Simulation summary

formula & space group & case & theory & nearest-neighbour Ti–As distance, charge state +1 [angstrom] & off-center distance of the Ti dopant, charge state +1 [angstrom] & nearest-neighbour Ti–As distance, charge state -1 [angstrom] & off-center distance of the Ti dopant, charge state -1 [angstrom] \\
\hline
Ga7AlAs8 & F-43m & Ti on Ga's site, an ordered alloy, on the 24g site with 4 As neighbours at a mean 2.46 Å & HSE06 & 2.47 & 0.07 & 2.53 & 0.01 \\